formula & symmetry & case & theory & remark & co-adsorption energy of neighbouring H$_2$ fragments from a machine-learning interatomic potential at its own optimised geometries [eV] \\
\hline
cubic spinel MgV$_2$O$_4$ & - & (311) slab & PET-MAD, on structures that it relaxed and DFT didn't & on (311), next to V & -1.36 \\
In3AgPdRh4Mn3 & P21 & (001) surface plane & PET-MAD, on structures that it relaxed and DFT didn't & on (001), next to Mn and Pd & -1.31 \\